DFT results

PBEsol gives monoclinic Sr2CaAu3Si6 (strontium calcium gold silicide) (C2/m) (at the lattice parameters of Sr2CaPd3Si6) a density of states within about 0.4 eV of the Fermi level of 0.277 states/eV per atom.
PBEsol gives Ga6N3PAs2 (P31m) a density of states within about 0.4 eV of the Fermi level of 0.115 states/eV per atom, a shear modulus (Hill average) of 47.94 GPa, a Young's modulus (Hill average) of 124.3 GPa, an elastic constant C11 of 157.0 GPa, an elastic constant C12 of 75.71 GPa and an elastic constant C13 of 57.90 GPa.
PBEsol+U predicts that tetragonal Gd3ZrO (gadolinium zirconium oxide) (P-4m2) has a density of states within about 0.4 eV of the Fermi level of 0.936 states/eV per atom and a largest spin moment on one atom of 6.983 μB.
r²SCAN+rVV10 predicts that rhombohedral intermetallic Nb2CrMo3 (R-3m) has a density of states within about 0.4 eV of the Fermi level of 1.017 states/eV per atom and an energy of mixing from NbCr2 and NbMo2 in the Fd-3m structure of 18.12 meV/atom.